We ran HSE on a pair made of B on the Si site and Be on the Si site (B_Si–Be_Si) in 4H-silicon carbide (P63mc) (4H polytype, charge 0, spin 1/2, on the hexagonal site of Si and the hexagonal site of Si, about C1 symmetry, nucleus: Si with 4 C at 1.86 to 1.93 Å, 1.86 Å from the atom with the most spin) (remark: the cell is far too small for this state; the isotropic part lacks core polarization) and found that its isotropic ²⁹Si hyperfine coupling a is 11.1 MHz and its axial ²⁹Si hyperfine coupling b (A∥ = a + 2b) is -0.94 MHz.